* pair of neutral Ne atoms in vacuum, lowest-energy state found, separate α and β spatial orbitals: scalar-relativistic LDA (remark: unlike r2SCAN's) Nα − Nβ at R = 0.35 Å 0.00, Nα − Nβ at R = 0.4 Å 0.00, Nα − Nβ at R = 1 Å 0.00
* OH-covered monoclinic HfO₂(1̄11) (2.3 terminal OH nm⁻², 2.3 bridging OH nm⁻²), band of the antisymmetric C-H stretch of CH3 bonded to O (6 modes per cell) at the reacting site after the step O-H* + Hf(OMe)4 → O-Hf(OMe)3* + MeOH, slab model with a cell area of 1.3 nm²: rev-vdW-DF2 (remark: the product may have lower forms) avg. bond length (stretching bonds) 1.103 Å
* silicon-I, complex of C at an interstitial site and substitutional Ge, charge +1, spin 1/2, about Cs symmetry, nucleus: Si with 1 C at 1.85 Å, 2 Si at 2.34 Å and 1 Ge at 2.50 Å, 1.85 Å from the atom with the most spin: r2SCAN on HSE06 geometries (remark: sensitive to the k-mesh; rough, as it's sensitive to the k-mesh; the isotropic part lacks core polarization) ²⁹Si isotropic hf coupling (Axx + Ayy + Azz)/3 29.8 MHz, ²⁹Si dipolar hyperfine coupling T (A∥ = a_iso + 2T) -0.50 MHz
* 0.25 ML O(hcp)/Ru(0001)-(2×2), surface Ru atom (bonded to H and 9 Ru; 1.2 Å below the adsorbate-free surface's top heavy atom) beside the adsorbed product of the step N2H4 → NHNH2* + H* (N2H4 dissociates at a bond to H), adsorbate coverage of 0.99 per nm²: r2SCAN ΔSCF on r2SCAN+rVV10 geometries (remark: the product may have lower forms) Fermi-referenced Ru 3d5/2 XPS binding energy calibrated to a single measured peak 279.52 eV, EB(Ru 3d5/2) − EB(substrate Ru 3d5/2) -0.47 eV, Ru 3d5/2 initial-state shift vs. the substrate line -0.39 eV, Ru 3d5/2 XPS shift due to final-state effects, measured from the substrate's own peak -0.08 eV
* amorphous In-Ga-Zn oxide (In:Ga:Zn = 1:1:2), O atom (bonded to 1 Ga and 3 Zn; 3.28 Å from the defect) at interstitial H (charge -1; as H on metal; nearest metals Zn at 1.5 Å, In at 2.0 Å, In at 3.3 Å, Zn at 3.6 Å and In at 3.7 Å): LAK on r2SCAN geometries (remark: such values missed their lab check; a learned potential made the glass; usually not the lowest form at this charge; includes a lasting rearrangement of the glass) electric quadrupole coupling constant C_Q of the O-17 nucleus 1.70 MHz
* zirconium nitride (ZrN) (space group Fm3̄m), Cl bound to the N vacancy, chlorine with 6 Zr and 12 N in its coordination shell: r²SCAN minimum Cl-Zr distance 2.52 Å, minimum Cl-N distance 3.25 Å, off-center displacement of Cl from the vacancy at the nearest ideal N site 0.00 Å
* BaRh₂B₂ (space group I4/mmm), relaxed using the r2SCAN functional: r2SCAN + spin-orbit coupling + Boltzmann transport with a constant mean free path (remark: not checked against measurements) transverse orbital magnetoresistance Δρ/ρ at Bλ = 100 T nm (averaged over three axes) 2.3 %, transverse orbital magnetoresistance Δρ/ρ at Bλ = 1000 T nm (averaged over three axes) 67 %, orbital Δρ/ρ (B ∥ I, three-axis average, Bℓ = 100 T nm) 0.73 %, orbital Δρ/ρ (B ∥ I, three-axis average, Bℓ = 1000 T nm) 12 %
* gaseous SiHI2⁻, singlet, anion of: diiodosilyl radical: ωB97X-D3(BJ) mode 1 harmonic frequency (6 modes sorted low to high) 70 1/cm, mode 2 harmonic frequency (6 modes sorted low to high) 287 1/cm, mode 3 harmonic frequency (6 modes sorted low to high) 296 1/cm, mode 4 harmonic frequency (6 modes sorted low to high) 683 1/cm, mode 5 harmonic frequency (6 modes sorted low to high) 718 1/cm, mode 6 harmonic frequency (6 modes sorted low to high) 2031 1/cm
* gas-phase reaction BH2N(CH3)2 → CH3NCH2 + BH3: ωB97M-V//PBE0-D3(BJ) (remark: not checked against measurements) 298 K enthalpy of reaction 260.4 kJ/mol
* gaseous CuCl(PF3), name: chloro(trifluorophosphine)copper: ωB97M-V//ωB97X-D3(BJ) (remark: not checked against measurements; the double hybrid and the other functionals disagree) ionization energy (adiabatic) 9.91 eV
* YNi₄As₂ (space group P4₂/mnm), relaxed using the r2SCAN functional: LAK + Boltzmann transport with a constant relaxation time (remark: the same calculation in r2SCAN missed its lab check on Hall coefficients for a constant mean free path; a component's sign depends on the scattering that is assumed) ordinary RH (B ∥ a, B → 0, 295 K) 1.58 ×10⁻¹⁰ m³/C, initial slope dρ_H/dB of the ordinary Hall resistivity at 295 K for B ∥ c (negative if electron-like) 8.19 ×10⁻¹⁰ m³/C, orientation-averaged normal Hall coefficient at 295 K (low field, negative for n-type conduction) 3.78 ×10⁻¹⁰ m³/C
* LiCa₂Si₃ (space group Pnnm), geometry optimized at the r²SCAN level, axis convention c < a < b: r²SCAN ballistic-limit conductance per cross-sectional area, current crossing the (001) plane 0.298 ×10¹⁵ S/m², ballistic-limit conductance per cross-sectional area, current crossing the (100) plane 0.133 ×10¹⁵ S/m², ballistic-limit conductance per cross-sectional area, current crossing the (010) plane 0.0395 ×10¹⁵ S/m², ballistic-limit conductance per cross-sectional area, current crossing the (110) plane 0.100 ×10¹⁵ S/m², ballistic-limit conductance per cross-sectional area, current crossing the (101) plane 0.279 ×10¹⁵ S/m², ballistic-limit conductance per cross-sectional area, current crossing the (011) plane 0.278 ×10¹⁵ S/m²